Computed values

the Mo monomer on Co(0001) with a quarter of the first-layer atoms replaced by Sb was studied in r2SCAN+rVV10 (remark: not checked against measurements; the adatom is metastable, as it's lower once it enters or rearranges the surface; the added element's arrangement is assumed), where its hopping diffusion barrier in the easiest direction equals 0.603 eV and its barrier for exchange with a surface atom equals 0.718 eV.
Within GGA-PBEsol, a single Ag adatom on W(110) (remark: the same calculation in r2SCAN+rVV10 missed its lab check on barriers) is found to have a hopping diffusion barrier in the easiest direction of 0.220 eV.